{"formula": "HfVSiGe", "sg": "Pmm2", "case": "on the lattice of TiVSiGe", "xc": "GGA-PBEsol", "mean distance to the closest neighbouring atom [Å]": 2.549, "average nearest-neighbor distance at the 12-coordinate Hf site [Å]": 2.797}
{"formula": "WMo3N4", "sg": "P-6m2", "case": "+1.2% shear strain between [11-20] and [1-100]", "xc": "GGA-PBEsol", "mean distance to the closest neighbouring atom [Å]": 2.140, "shortest Mo–neighbor distance in the first coordination shell [Å]": 2.134, "maximum first-shell Mo–neighbour separation r_max [Å]": 2.228}
{"formula": "CaGe2", "sg": "P6/mmm, #191", "case": "same cell size and shape as EuGe2", "xc": "LDA", "mean distance to the closest neighbouring atom [Å]": 2.710, "average nearest-neighbor distance at the 12-coordinate Ca site [Å]": 3.187}
{"formula": "Ba2CaOsO6", "sg": "Fm-3m, #225", "case": "+2.25% (111) biaxial strain, out-of-plane dimension fixed", "xc": "GGA-PBEsol", "mean distance to the closest neighbouring atom [Å]": 2.176}
{"formula": "HfTiO4", "sg": "I-4m2, #119", "case": "[110]–[001] shear strain: +1.5%", "xc": "GGA-PBE", "remark": "doubtful: the cells may differ in a second way, such as a distortion that only some of them made, so their differences needn't come from the stated change", "mean distance to the closest neighbouring atom [Å]": 1.949, "shortest O–neighbor distance in the first coordination shell [Å]": 1.893}
{"formula": "TaMoS2Se2", "sg": "P3m1, #156", "case": "[1-100]–[11-20] shear strain: +1.5%", "xc": "PBE+D3(BJ)", "mean distance to the closest neighbouring atom [Å]": 2.471, "shortest Se–neighbor distance in the first coordination shell [Å]": 2.534, "maximum first-shell Se–neighbour separation r_max [Å]": 2.586}
{"formula": "B4N3As", "sg": "C2/m, #12", "case": "same cell size and shape as B4N3P", "xc": "rVV10", "mean distance to the closest neighbouring atom [Å]": 1.528, "average nearest-neighbor distance at the 3-coordinate As site [Å]": 2.030}
{"formula": "CdMnO2", "sg": "R-3m, #166", "case": "+2.25% (0001) biaxial strain, out-of-plane dimension fixed", "xc": "GGA-PBE", "remark": "not the ground state", "mean distance to the closest neighbouring atom [Å]": 2.310, "shortest Mn–neighbor distance in the first coordination shell [Å]": 2.269, "maximum first-shell Mn–neighbour separation r_max [Å]": 2.269}
{"formula": "W3SnSSe7", "sg": "P3m1, #156", "case": "-2.4% (0001) biaxial strain, out-of-plane dimension fixed", "xc": "PBE+D3(BJ)", "mean distance to the closest neighbouring atom [Å]": 2.576, "shortest Sn–neighbor distance in the first coordination shell [Å]": 2.803, "maximum first-shell Sn–neighbour separation r_max [Å]": 2.809}
{"formula": "cubic perovskite LaAlO3", "case": "same cell size and shape as YAlO3", "xc": "GGA-PBE", "mean distance to the closest neighbouring atom [Å]": 2.010, "average nearest-neighbor distance at the 12-coordinate La site [Å]": 2.625}
{"formula": "ZnY", "sg": "Pm-3m, #221", "case": "same cell size and shape as MgY", "xc": "GGA-PBEsol", "mean distance to the closest neighbouring atom [Å]": 3.254, "average nearest-neighbor distance at the 8-coordinate Zn site [Å]": 3.254}
{"formula": "Cd4S3Se", "sg": "Amm2", "case": "+3% uniaxial strain along [010], other dimensions held", "xc": "GGA-PBE", "mean distance to the closest neighbouring atom [Å]": 2.609, "shortest Cd–neighbor distance in the first coordination shell [Å]": 2.596, "maximum first-shell Cd–neighbour separation r_max [Å]": 2.694}
{"formula": "In2S3", "case": "sheet, same cell size and shape as Sb2S3", "xc": "GGA-PBEsol", "mean distance to the closest neighbouring atom [Å]": 2.466, "out-of-plane distance between the outermost atoms [Å]": 4.309, "mean first-shell distance at the In site [Å]": 2.544}
{"formula": "TiSiC2", "sg": "R3m, #160", "case": "uniaxial strain ∥ [0001]: +1.6%, transverse dimensions constant", "xc": "GGA-PBEsol", "mean distance to the closest neighbouring atom [Å]": 1.941, "shortest C–neighbor distance in the first coordination shell [Å]": 1.921, "maximum first-shell C–neighbour separation r_max [Å]": 2.097}
{"formula": "BiSbSe2Te", "case": "sheet", "xc": "GGA-PBEsol", "mean distance to the closest neighbouring atom [Å]": 2.916, "out-of-plane distance between the outermost atoms [Å]": 7.001, "cell parameter a [Å]": 4.130, "average nearest-neighbor distance at the 6-coordinate Bi site [Å]": 2.953}
{"formula": "Si4CSn3", "sg": "Pm, #6", "case": "uniaxial strain ∥ [100]: +2.4%, transverse dimensions constant", "xc": "r²SCAN", "mean distance to the closest neighbouring atom [Å]": 2.256, "shortest Si–neighbor distance in the first coordination shell [Å]": 1.917, "maximum first-shell Si–neighbour separation r_max [Å]": 2.739}